RPBE-D3//r²SCAN+rVV10 gives MoOCl4 adsorbed on Si(100)-(2×1), with one OH and one H on each dimer, and every OH on the same side of the row (coverage 0.85 per nm², intact) (remark: not checked against measurements; the gap nearly closes, so it's sensitive to the cell and method; at best metastable, as a reacted form is lower in r2SCAN+rVV10) an adsorption energy, negative when adsorption is favourable of -1.09 eV.

CCSD(T)-corrected RPA+rSE//r²SCAN+rVV10 gives HCl adsorbed on low-cristobalite SiO₂(101) with a surface NH₂ density of 4.9 nm⁻² (molecularly adsorbed at 0.61 per nm²) (remark: not checked against measurements; the surface is metastable, as it has a lower form; at best metastable, as a reacted form is lower in r2SCAN+rVV10) an adsorption energy, negative when adsorption is favourable of -0.37 eV.

RPA+rSE@PBEsol//r²SCAN+rVV10 predicts that TiCl₄ adsorbed on fluorinated monoclinic HfO₂(001) with 7.6 bridging F per nm² (molecularly adsorbed at 0.95 per nm²) (remark: not checked against measurements; one of several forms of this termination; the surface is metastable, as it has a lower form) has an adsorption energy, negative when adsorption is favourable of -2.21 eV.

ωB97M-V//r²SCAN+rVV10 predicts that PH2(tBu) adsorbed on hydroxylated α-Al2O3(0001), with 15.3 bridging OH per nm² (molecularly adsorbed at 0.73 per nm²) (remark: not checked against measurements) has an adsorption energy, negative when adsorption is favourable of -0.56 eV.